Simulation summary

Ba3Rh(BO3)3 [R-3, No. 148] by r2SCAN => mean electron mass 5.60 m_e
BiCu6Se6 [Pnma, No. 62] by r2SCAN => states at Fermi level with spin-orbit coupling 0.29 per eV per atom
diiron silicide [P-62m, No. 189] by r2SCAN => unscreened plasma energy of free electrons 3.07 eV, least unscreened plasma energy over polarisations 2.91 eV, lowest plasmon 21.43 eV, plasmonic quality −ε1/ε2 at 633 nm 0.18, sunlight absorbed by an opaque piece 41 %, daylight through a 10 nm film 20 %
La3MgPt8 [R3m, No. 160] by r2SCAN => field gradient Vzz (Mg) -0.56 ×10²¹ V/m², field gradient's asymmetry (Mg) 0.00, quadrupole coupling size (Mg) 2.71 MHz, highest NQR line (Mg) 0.813 MHz
Sc2Ti [C2/m, No. 12] by r2SCAN => mean Bader charge (Sc) 0.82 e, mean Bader charge (Ti) -1.65 e
FrTlBr2 [R-3m, No. 166] by r2SCAN+rVV10 shifted to the HSE06 gap => refractive index at long wavelengths 1.88, electronic permittivity 3.53, refractive index at 589 nm 1.93, birefringence at long wavelengths 0.023, birefringence at 589 nm 0.026, Abbe number 22
CaRh6Sn3Si [P-6m2, No. 187] by r2SCAN => energy of formation -0.7 eV/atom
Ag2CuSbS4 [I-42m, No. 121] by r2SCAN => field gradient Vzz (Ag) -6.14 ×10²¹ V/m², field gradient's asymmetry (Ag) 0.00, field gradient Vzz (Cu) 3.76 ×10²¹ V/m², field gradient's asymmetry (Cu) 0.00, quadrupole coupling size (Cu) 20.0 MHz, highest NQR line (Cu) 10.0 MHz
C20H31N8O11V3Zn2 [P1, No. 1] by HSE06 => theoretical band gap 3.5 eV
KNaTlI3 [P2_1/m, No. 11] by r2SCAN+rVV10 => electrons per atom (filled shells, K 3p) 6.0, band centre from the valence band top (filled shells, K 3p) -13.18 eV, electrons per atom (filled shells, Tl 6s) 1.9, band centre from the valence band top (filled shells, Tl 6s) -4.07 eV, electrons per atom (filled shells, Tl 6p) 1.0, electrons per atom (filled shells, I 5p) 5.5
C7H8ClN3O4 [Cc, No. 9] by r2SCAN+rVV10 => electrons per atom (filled shells, N 2p) 3.1, band centre from the valence band top (filled shells, N 2p) -5.59 eV, electrons per atom (filled shells, Cl 3p) 5.1, band centre from the valence band top (filled shells, Cl 3p) -2.79 eV
Ca4MgAl2Si3O14 [P1, No. 1] by r2SCAN => shear modulus 46.5 GPa, Young's modulus 121 GPa, Poisson ratio 0.30, density 3.00 g/cm³, hydrostatic bulk modulus 99.5 GPa, universal anisotropy index 0.59; vs experiment: Ca4MgAl2Si3O14 (melilite, P-421m): density = 2.95 g/cm³